- rhombohedral ordered In0.4Ga0.4Al0.2P in R3m, silicon dopant on a phosphorus site (next to 1 Ga and 3 In), 5% Si doping: PBE a-axis lattice constant 4.013 Å, unit-cell parameter c 49.66 Å, mean dopant-site bond length (CN = 4) 2.505 Å, lattice volume change on a per-atom basis 0.271 %
- Ti6CN5 in P-1, neutral N vacancy (site 3 of 3), 24-atom cell, from the pure elements: PET-OMat-S (machine-learned potential) defect formation enthalpy ΔHf 2.74 eV
- YScInN3 in I4mm, (110) surface, 4.7 Å film: LDA computed minimum direct band gap 0.604 eV
- monoclinic SnGe2O6 in C2: rigid-ion Morse (force field) GH 13.48 GPa, VRH-averaged elastic modulus E 27.25 GPa, highest zone-center phonon frequency of the computed cell 1010 cm⁻¹, ν (Hill average) 0.011, polycrystalline longitudinal sound velocity 2.731 km/s, isotropic aggregate VS 1.920 km/s